We ran r2SCAN+D3(BJ)-ATM on a sheet of YLuCl6 (space group C2) (3 layers) and found that its cleavage energy is 0.1 J/m2.